tetragonal boron oxide (P41212) was studied in HSE06, where its theoretical minimum direct band gap equals 7.51 eV and its crystal density equals 1.80 g cm⁻³. In experiments on B2O3 (amorphous), the density is 1812 kg/m³ (298 K).